Simulation summary

* NaCuB2Te4 (I422), at 2 GPa: DFT (PBEsol) a-axis length 7.428 Å, length of lattice vector c 5.933 Å, mass density 6.276 g/cm3, average nearest-neighbor distance ⟨d_NN⟩ 2.445 Å, d_min(Te–first shell) 2.271 Å, longest Te bond length in the first coordination shell 2.271 Å
* Pt2Pd2GeSi3 (Pm), -2.4% uniaxial strain along [100]: DFT (r2SCAN) a-axis length 5.491 Å, cell parameter along the b axis 3.618 Å, length of lattice vector c 6.101 Å, mass density 10.41 g/cm3, average nearest-neighbor distance ⟨d_NN⟩ 2.425 Å, d_min(Pt–first shell) 2.408 Å
* CdHgSeTe (R3m), at 1 GPa: DFT (PBE) a-axis length 4.513 Å, length of lattice vector c 22.07 Å, mass density 6.647 g/cm3, average nearest-neighbor distance ⟨d_NN⟩ 2.727 Å, d_min(Se–first shell) 2.690 Å, longest Se bond length in the first coordination shell 2.714 Å
* Ga2CO (P3m1), at 7.5 GPa: DFT (PBE) a-axis length 3.289 Å, length of lattice vector c 5.195 Å, mass density 5.714 g/cm3, average nearest-neighbor distance ⟨d_NN⟩ 1.961 Å, d_min(Ga–first shell) 1.930 Å, longest Ga bond length in the first coordination shell 2.096 Å
* Ni2GaBi (Pmn21): DFT (PBE) a-axis length 4.047 Å, cell parameter along the b axis 6.229 Å, length of lattice vector c 5.182 Å, mass density 10.07 g/cm3, average nearest-neighbor distance ⟨d_NN⟩ 2.539 Å, d_min(Ni–first shell) 2.460 Å
* HfSnCl8 (P2): PBE+D3(BJ) a-axis length 6.193 Å, cell parameter along the b axis 7.362 Å, length of lattice vector c 6.338 Å, mass density 3.515 g/cm3, average nearest-neighbor distance ⟨d_NN⟩ 2.394 Å, conventional unit-cell parameter β 108.3 °
* Ca2Hg3Si (R-3m): DFT (PBE) a-axis length 5.904 Å, length of lattice vector c 14.57 Å, mass density 8.038 g/cm3, average nearest-neighbor distance ⟨d_NN⟩ 3.118 Å
* Ti2VPtSi4 (Pm), at 4 GPa: DFT (PBEsol) a-axis length 4.662 Å, cell parameter along the b axis 3.623 Å, length of lattice vector c 6.681 Å, mass density 6.762 g/cm3, average nearest-neighbor distance ⟨d_NN⟩ 2.438 Å, mean bond length between the V site and its 11 nearest neighbours 2.682 Å